{"compound": "F-terminated m-HfO2(-111) (18.3 F nm⁻²)", "system": "surface Hf atom (bonded to 3 O and 4 F, and to O of the adsorbate; 2.1 Å below the adsorbate-free surface's top heavy atom) beside intact adsorbed H2O, surface coverage 0.76 nm⁻²", "method": "HSE06 ΔSCF on r²SCAN+rVV10 geometries", "remark": "its lab check passed, but had no case like this; the surface is metastable, as it has a lower form; its calibration, in a metal, may not carry over; a bond of the surface opens; less sure for a transition metal in a compound", "binding energy Eb of the hafnium 4f7/2 level with respect to the vacuum level of the surface without adsorbates (calibrated to one measured line) [eV]": 25.02}